crystal & symmetry & case & functional & remark & D(E) averaged from about 0.4 eV below to about 0.4 eV above E$_{F}$ [states/eV per atom] \\
\hline
orthorhombic GaAl$_{3}$N$_{3}$As & Amm2 & - & r2SCAN+rVV10 & doubtful: the k-mesh, or the interpolation on it, may be too coarse & 0.087 \\
anti-CdI2-type Ag$_{2}$F & - & silver-site sodium (NaAg), Na doping level: 25% & DFT (r2SCAN) & - & 0.110 \\
monoclinic Mo$_{2}$ZrS$_{6}$ & Cm & - & r2SCAN+rVV10 & - & 0.456 \\
tetragonal FeZr$_{2}$ & I4/mcm & - & PBEsol+SOC & - & 1.095 \\